First-principles data

Q: What does r2SCAN give for a Ga atom (bonded to 4 O; 3.18 Å from the defect) at interstitial H (charge -1; as H on metal; nearest metals Ga at 1.9 Å, In at 1.9 Å, Ga at 3.2 Å, Ga at 3.2 Å and Ga at 3.4 Å) in InGaZnO4 in the amorphous phase (remark: such values missed their lab check; a learned potential made the glass; usually not the lowest form at this charge; includes a lasting rearrangement of the glass)?
A: The C_Q (e²qQ/h) of ⁷¹Ga is 15.2 MHz and the quadrupole asymmetry parameter η is 0.19.